At the PBEsol at r2SCAN's lattice level, H_{i}-Si_{Hf} in monoclinic HfZrO4 (Pc) (polar orthorhombic phase, Hf and Zr in alternate (001) planes, charge +1, C1 symmetry, local vibrational mode: the 2nd highest of 2, a bend or wag of H across its bond to O) (remark: the structure may be metastable in r2SCAN) shows a harmonic frequency of 1189 cm-1.
At the PBEsol level, the band of the bend of SiH bonded to Si (mixed with the bend of SiH bonded to three Si; one mode per cell) at the reacting site after the step SiH2CH3* → SiH* + CH4(g) (at two bonded surface atoms (Si-SiH2CH3 and Si-H)) on otherwise H-covered Si(110) (1.3 nm² cell) (remark: not checked against measurements; the product may have lower forms) shows an infrared intensity per cell for polarization perpendicular to the surface of 0.0 km/mol.
At the r2SCAN on r2SCAN+rVV10 geometries level, an isolated slab with 6 metal-atom layers built from bulk P21/c ZrO2 in the (100) orientation (with 4 H2O taken up on each face per 28 Å² cell) (remark: not checked against measurements) shows an energy with respect to the bulk monoclinic (P21/c) phase and isolated H2O at 0 K of -246.7 meV per cation.
At the optB88-vdW//rev-vdW-DF2 level, the decomposition of surface-bound CH3NH2 to surface-bound CH3 and NH2 on silicon-terminated tetragonal MoSi2(112) (remark: the same calculation in rev-vdW-DF2 missed its lab check) shows an activation energy from the adsorbed reactant of 1.60 eV and an Ea,app (from the gas-phase reactant) of 0.35 eV.
According to r2SCAN+rVV10//rev-vdW-DF2, the reaction Pt(MeCp)(CH3)2* → Pt(MeCp)(CH3)* + CH3* on Pt(111) (remark: the same calculation in rev-vdW-DF2 missed its lab check) has an activation energy from the adsorbed reactant of 0.69 eV.
At the r2SCAN on r2SCAN+rVV10 geometries level, intact adsorbed Pt(MeCp)Me3 on bare NiSi(010), in the setting Pnma, whose b is the shortest axis (coverage 0.89 per nm²) (remark: the thin slab distorts; the surface is metastable, as it has a lower form; partly dissociated, with a bond stretched by over 18%; at best metastable, as a reacted form is lower) shows an adsorbate-modified work function of 4.09 eV.
At the HSE06 level, free-standing monolayer InSe shows a computed electronic band gap of 2.27 eV.
At the ωB97M-V//PBE0-D3(BJ) level, the gas-phase reaction GaCl2(OH) → GaCl(OH) + Cl (remark: not checked against measurements) shows a DH_298 (bond dissociation enthalpy) of 407.2 kJ mol⁻¹, a ΔGr at 298 K and 1 bar of 367 kJ mol⁻¹, a ΔGr at 500 K and 1 bar of 340 kJ mol⁻¹ and a ΔGr at 700 K and 1 bar of 313 kJ mol⁻¹.
At the PBEsol on HSE06 geometries level, the model's 13 O atoms bonded to two Al and one Ga in the amorphous Al2O3 in a stack of Al2O3 on GaN(0001) (remark: atoms' shifts narrowly missed their lab check; one small model of the interface; the glass has partly ordered) shows an avg. initial-state O 1s CLS vs. mean BE in the a-Al2O3 interior of 0.03 eV, a minimum initial-state O 1s core-level shift relative to the mean line inside the amorphous Al2O3 of -0.42 eV and a maximum initial-state O 1s core-level shift relative to the mean line inside the amorphous Al2O3 of 0.68 eV.
At the r2SCAN level, an O atom (bonded to 3 In and 1 Ga; 2.97 Å from the defect) at an O vacancy holding two H (charge 0; as two H on metals; the missing O was bonded to 2 In and 2 Zn; nearest metals Zn at 1.9 Å, In at 2.2 Å, Zn at 2.5 Å, In at 2.5 Å and Zn at 3.0 Å) in amorphous InGaZnO_x (In/Ga/Zn molar ratio 3/1/1) (remark: such values missed their lab check; a learned potential made the glass) shows a C_Q(¹⁷O) of -1.28 MHz and an asymmetry parameter η of the electric field gradient tensor of 0.57.
According to RPBE on r2SCAN geometries, Co_Ru at the (110) APB in cubic RuAl (Pm-3m) (with a shift of 1/2[1-11], after sliding sideways from the ideal structure) (remark: not checked against measurements; the guest's magnetic state differs between sites; this method finds another magnetic state) has a ΔE_seg (site adjacent to the fault plane, nearest position, negative = segregation favored) of 0.234 eV and an E_seg at the most stable site near the fault, negative for binding of -0.018 eV.
At the PBEsol level, polar orthorhombic ZrO2 (space group 29) with cation-site Ba at 3.12% and compensating O vacancies on 1.56% of the O sublattice (clamped to the polar phase's (001) plane at -3% biaxial strain, in its own lowest orientation, one quasi-random Zr31BaO63 cell) (remark: not checked against measurements) shows an energy relative to the polar orthorhombic Pca2_1 film of -57.3 meV per formula unit.